According to evGW0@r2SCAN, a nanosheet of Al2Si2P3Br3 (#157) (layer number N = 1) has a theoretical band gap of 4.5 eV.
According to vdW-DF2, a S atom occupying a Te lattice site (STe) in Ni2AgTe3 (#164) (1/18 substitution) has a density of states within about 0.4 eV of the Fermi level of 0.371 states/eV per atom.
At the DFT (r2SCAN) level, a neutral Pb vacancy (VPb) (site 3 of 3) in Pb3SnS4 (#11) (32-atom supercell, elemental reference states) shows a defect formation energy of 1.4 eV.
According to PET-OMat-S (machine-learned potential), a Re atom occupying a Mn lattice site (ReMn) in MnPdCu4 (#216) (1/4 substitution) has a substitution energy of 1.7 eV.
According to r2SCAN+D3(BJ), a nanosheet of 1T-vanadium dibromide (thickness of 4 layers) (remark: not the ground state) has a largest spin moment on one atom of 2.719 μB.
At the r2SCAN+SOC level, the (11-20) surface of SrCa2Zn2Si2 (#166) (t_film = 4.2 Å) (remark: doubtful: it includes the strain energy of another functional's geometry) shows a surface energy of 0.9 J/m².
At the DFT (r2SCAN) level, SrSb2 (#11) shows a theoretical band gap of 0.0 eV.
According to DFT (r2SCAN), a Ti atom occupying a Hf lattice site (Ti_{Hf}) in HfTaV2Ge2 (#99) (1/4 substitution) has a lattice constant a of 3.614 Å, a lattice constant c of 7.148 Å, a mean distance from the doped site to its 5 nearest neighbours of 2.644 Å and a change in volume per atom of -1.076 %.
At the MS-B86bl level, a Sc atom occupying an Y lattice site (ScY) in Y3Rh9Sn3Si2 (#189) (1/6 substitution) shows a density of states within about 0.4 eV of the Fermi level of 0.286 states/eV per atom.
According to r2SCAN+SOC, the (001) surface of Ta2V2C3 (C2/m) (5.0 Å film) has a density of states within about 0.2 eV of the Fermi level of 0.497 states/eV per atom.
According to PET-OMAD-S (machine-learned potential), Sn2SiSeS3 (#8) has an elastic Debye temperature of 192.9 K.
At the DFT (r2SCAN) level, a Ti atom occupying a Si lattice site (TiSi) in Mn5Si3-type Y5Si3 (1/12 substitution) shows a substitution energy of 3.3 eV.
At the GAM level, a Fe atom occupying a Pb lattice site (FePb) in plattnerite (plumbic oxide) (1/8 substitution) (remark: doubtful) shows a substitution energy of 0.7 eV.
At the PET-OMat-S (machine-learned potential) level, the (100) surface of Zr2PtGe2 (#127) (t_film = 6.5 Å) shows a surface energy of 1.5 J/m².
At the PET-OMat-S (machine-learned potential) level, Y5Ir2Sb (#140) shows an energy of formation of -0.8 eV per atom.
According to DFT (r2SCAN), Au substituting for Co (site 1 of 5) in Fe3Co5 (P3m1) (5% Au) has a density of states within about 0.4 eV of the Fermi level of 0.871 states/eV per atom, a spin polarisation near the Fermi level of -72.88 %, a net spin moment of the cell of 67.32 μB and a largest spin moment on one atom of 2.898 μB.
At the HSE12s level, the (001) surface of LaNiCu2 (#2) (t_film = 6.0 Å) shows a density of states within about 0.2 eV of the Fermi level of 0.764 states/eV per atom.
At the DFT-PBEsol level, a neutral B vacancy (VB) in Mn2Rh6B (#225) (cell size N_atoms = 36) (remark: doubtful) shows a net spin moment of the cell of 25.75 μB.
According to DFT-PBEsol, the (110) surface of Nb2MoCo (#225) (t_film = 8.8 Å) has a work function of 4.5 eV.
According to DFT (r2SCAN), the (010) surface of MgCd2Te3 (#9) (t_film = 6.9 Å) has an electron affinity of 3.4 eV.
According to hybrid DFT (HSE06), the (100) surface of BaPdO3 (C2/m) (19.5 Å film) has an ionization potential of 4.9 eV.
According to DFT (r2SCAN), the (101) surface of Rb2VF2Br4 (#139) (t_film = 11.6 Å) has an ionization potential of 6.4 eV.
According to MACE-MPA-0 (machine-learned potential), the (110) surface of BaAg3Sb2 (#12) (t_film = 4.4 Å) has a surface energy of 0.5 J/m².
At the r2SCAN+SOC level, the (0001) surface of TaZn3 (#194) (t_film = 11.1 Å) shows a density of states within about 0.2 eV of the Fermi level of 0.524 states/eV per atom.
According to DFT (r2SCAN), a Cd atom occupying a Sc lattice site (CdSc) (15-fold site) in Sc5Si3 (#193) (1/20 substitution) has a substitution energy of 1.6 eV.
According to DFT (LDA), Ta3NbN4O4 (#8) (remark: doubtful) has a mean electron mass of 0.85 electron masses.
At the hybrid DFT (HSE06) level, SrRuP2O8 (#12) (remark: doubtful) shows a theoretical widest gap near the Fermi level of 1.989 eV.
At the r2SCAN+rVV10 level, ZnPbTi4N2 (P-6m2) shows a density of states within about 0.4 eV of the Fermi level of 0.550 states/eV per atom.
According to DFT (r2SCAN), the (100) surface of Ga3Al2As2Sb3 (I-4m2) (4.2 Å film) (remark: doubtful: the cells may differ in a second way, such as a distortion that only some of them made, so their differences needn't come from the stated change) has an electron affinity of 3.9 eV.
At the DFT-PBEsol level, CaC2-type barium dioxide shows a theoretical band gap of 2.1 eV.
According to BEEF-vdW, a (100)-oriented slab of ScAgGa (t_film ≈ 9 Å, surface ∥ parent {11-20}_hex) has a density of states within about 0.2 eV of the Fermi level of 0.749 states/eV per atom.
At the DFT (r2SCAN) level, a Ru atom occupying a Nb lattice site (RuNb) in Mg2ScNbO6 (#146) (1/4 substitution) shows a net spin moment of the cell of 3 μB.